First-principles data

* α-cristobalite SiO2(101) with 4.9 single silanols per nm², reaction O-H* + Hf(MeCp)2Me(OMe) → O-Hf(MeCp)2Me* + MeOH (Hf(MeCp)2Me(OMe) = methoxo(methyl)bis(methylcyclopentadienyl)hafnium), 1.63 nm² cell: ωB97M-V//r2SCAN+rVV10 (remark: not checked against measurements) reaction energy (from the separated reactants to the adsorbed products) -1.63 eV, reaction energy (from the separated reactants to the separated products) -0.90 eV, desorption energy of the gaseous product 0.73 eV
* a-HfO$_2$ with a surface OH coverage of 6.7 per nm², reaction O-H* + Hf(NO3)4 → O-Hf(NO3)3* + HNO3 at a full inhibitor layer of (dimethylamino)trimethylsilane (bound by SiMe3(NMe2) + H* → SiC3H9* + C2H7N; 2.5 per nm²), 1.19 nm² supercell: rev-vdW-DF2//r2SCAN+rVV10 (remark: not checked against measurements; one patch of a glass that a learned potential made) reaction energy (from the separated reactants to the separated products) -0.38 eV
* bare TiN(100), reaction [C4H10N]* + MoCl5 → Cl* + [C4H10N]MoCl4* at a full inhibitor layer of butylamine (bound by BuNH2 → C4H10N* + ½ H2; 5.6 per nm²), less one molecule per cell,, 1.78 nm² cell: r2SCAN+rVV10 (remark: not checked against measurements; in the adsorbed product the ligand only bridges to the surface) reaction energy (from the separated reactants to the adsorbed products) -3.18 eV
* bare Ru(0001), reaction Ru(tmm)(CO)3 → C7H5O3Ru* + H* (by C-H scission; Ru(tmm)(CO)3 = tricarbonyl(trimethylenemethane)ruthenium) at a full inhibitor layer of 1-hexene (bound by BuCHCH2 → C6H11* + ½ H2; 4.4 per nm²), less one molecule per cell,, 1.57 nm² cell: r2SCAN+rVV10 (remark: not checked against measurements) reaction energy (from the separated reactants to the adsorbed products) -0.87 eV
* clean W(110), reaction [C6H6N]* + TaCl5 → Cl* + [C6H6N]TaCl4* at a full inhibitor layer of aniline (bound by aniline → C6H6N* + ½ H2; 2.7 per nm²), 1.48 nm² supercell: r2SCAN+rVV10 (remark: not checked against measurements) reaction energy (from the separated reactants to the adsorbed products) -1.45 eV
* clean Mo(110), reaction MoO2Cl2 → MoO2Cl* + Cl* at a full inhibitor layer of hexanethiol (bound by HexSH → C6H13S* + ½ H2; 5.9 per nm²), less one molecule per cell,, 1.54 nm² supercell: r2SCAN+rVV10 (remark: not checked against measurements; the inhibitors move aside, over an unknown barrier; the reference layer relaxed to a lower form) reaction energy (from the separated reactants to the adsorbed products) -3.14 eV
* clean Cu(110), reaction [C4H9S]* + HfCl4 → Cl* + [C4H9S]HfCl3 at a full inhibitor layer of butanethiol (bound by BuSH → C4H9S* + ½ H2; 5.6 per nm²), 1.08 nm² supercell: rev-vdW-DF2//r2SCAN+rVV10 (remark: not checked against measurements) reaction energy (from the separated reactants to the separated products) 0.93 eV
* Si0.5Ge0.5(100)-(2×1), with one Cl on each dimer atom, reaction PH2(tBu) → PH(tBu)* + H* (PH2(tBu) = (tert-butyl)phosphine), 1.22 nm² cell: rev-vdW-DF2//r2SCAN+rVV10 (remark: not checked against measurements; one random arrangement of the alloy) reaction energy (from the separated reactants to the adsorbed products) 0.28 eV
* pristine Si–Co–Si trilayer-terminated CoSi$_2$(111), reaction Hf(NMe2)4 → Hf(NMe2)3* + NMe2* (Hf(NMe2)4 = tetrakis(dimethylamido)hafnium) at a full inhibitor layer of butanethiol (bound by BuSH → C4H9S* + H*; 3.6 per nm²), less one molecule per cell,, 1.10 nm² supercell: rev-vdW-DF2//r2SCAN+rVV10 (remark: not checked against measurements) reaction energy (from the separated reactants to the adsorbed products) 0.51 eV
* amorphous MoO3 with 4.1 OH per nm² (a model of molybdenum's native oxide), carrying the product of Ru(PhEt)(Et-chd) → Ru(PhEt)* + Et-chd, reaction Ru(PhEt)* + H2 → RuH(PhEt)* + H* (with that H on an atom that held the fragment), 1.46 nm² supercell: rev-vdW-DF2//r2SCAN+rVV10 (remark: not checked against measurements; one patch of a glass that a learned potential made; the precursor's own reaction is doubtful) reaction energy (from the separated reactants to the adsorbed products) 0.08 eV